With r2SCAN meta-GGA, we obtain for SnSiO4 (space group #7) ((001)-plane biaxial strain: +3%) a longest distance from O to its first shell of neighbours of 1.628 Å and a strain normal to the (001) plane of -1.396 %. Calculations on Ca2FeMoO6 (space group #14) ((010)-plane biaxial strain: +1.5%) with DFT (PBEsol) (remark: doubtful) yield a longest distance from O to its first shell of neighbours of 1.948 Å and a strain normal to the (010) plane of -1.495 %. With DFT (PBEsol), we obtain for Sr2HfTiO6 (space group #25) (+2% [010] uniaxial strain) a longest distance from O to its first shell of neighbours of 2.102 Å and a mean transverse strain of -0.482 %. With DFT (PBE), we obtain for SnGeO4 (space group #65) a longest distance from O to its first shell of neighbours of 2.108 Å. Calculations on LaPb2NbO6 (space group #38) ((001)-plane biaxial strain: -0.75%) with DFT (PBE) yield a longest distance from O to its first shell of neighbours of 2.760 Å and a strain normal to the (001) plane of 1.062 %. With DFT (PBE), we obtain for MnZnTiO4 (space group #74) a longest distance from O to its first shell of neighbours of 2.245 Å. With DFT (PBEsol), we obtain for HfTiO2S2 (space group #65) (at 8 GPa) a longest distance from O to its first shell of neighbours of 2.075 Å and a change in volume of -4.729 %. Calculations on KCrO2 (potassium chromite) (space group #12) ((100)-plane biaxial strain: -2%) with DFT (PBEsol) yield a longest distance from O to its first shell of neighbours of 2.021 Å and a strain normal to the (100) plane of 1.709 %. Calculations on V2TaNbO8 (space group #12) ((100)-plane biaxial strain: -3%) with DFT-LDA yield a longest distance from O to its first shell of neighbours of 1.999 Å and a strain normal to the (100) plane of 3.635 %. With DFT (PBE), we obtain for ScLuAl2O6 (space group Pmma) (at 6 GPa) a longest distance from O to its first shell of neighbours of 2.125 Å and a change in volume of -2.998 %. With DFT (PBE), we obtain for WGe2SiO8 (space group #71) a longest distance from O to its first shell of neighbours of 2.023 Å. With DFT (PBE), we obtain for H4MnO2BrCl (space group #8) (+1% [010] uniaxial strain) a longest distance from O to its first shell of neighbours of 0.996 Å. With r2SCAN meta-GGA, we obtain for Sb2O5 (antimony pentoxide) (space group #14) ((100)-plane biaxial strain: +1.6%) a longest distance from O to its first shell of neighbours of 2.149 Å and a strain normal to the (100) plane of -1.205 %. Calculations on KRb3Ni2O4 (space group #38) ((001)-plane biaxial strain: -2.4%) with DFT (PBE) yield a longest distance from O to its first shell of neighbours of 1.703 Å and a strain normal to the (001) plane of 1.474 %. With r2SCAN meta-GGA, we obtain for HfTaGeO6 (space group #44) (at 5 GPa) a longest distance from O to its first shell of neighbours of 2.559 Å and a change in volume of -2.040 %. Calculations on double perovskite MgLa2TiO6 (at 6 GPa) with DFT (PBE) yield a longest distance from O to its first shell of neighbours of 2.060 Å and a change in volume of -3.817 %.